First-principles data

O3-NaCoO2 (R-3m) by r²SCAN => atomic volume 9.3 Å^3/atom
intermetallic CuCo₃Al₂ (P4/mmm) by MACE-MPA-0 (machine-learned potential) => elastic stiffness c44 137.3 GPa, Poisson's ratio ν_H in the Hill approximation 0.281, aggregate compressional wave velocity V_P 6.604 km s⁻¹, isotropic aggregate V_S 3.648 km s⁻¹, Debye temperature from elastic wave velocities 534.9 K
Zn₂Sb₂O₇ (C2/m), +2.4% uniaxial strain along [001] by HSE => computed band-gap energy 3.48 eV
Sb₂O₂Se (Immm), at 1 GPa by optB88-vdW => density of states within about 0.2 eV of the Fermi energy 0.067 states/eV per atom
intermetallic Sc₂CoIn₈ (P4/mmm) by GGA-PBEsol => incompressibility 74 GPa
intermetallic VNi₂Ga (P2₁/m) by r²SCAN => mean Ga-site bond distance (CN = 11) 2.570 Å
intermetallic Nb₃Mn₅Co₃Zn (P3m1), +0.75% uniaxial strain along [0001] by PET-OMat-S (machine-learned potential) => ΔE vs. the undeformed cell 0.559 meV atom⁻¹, uniaxial tensile stress (negative in compression) 1.768 GPa
Pb₃SiO (Pm3̄m) by GGA-PBEsol => E_form -0.06 eV atom⁻¹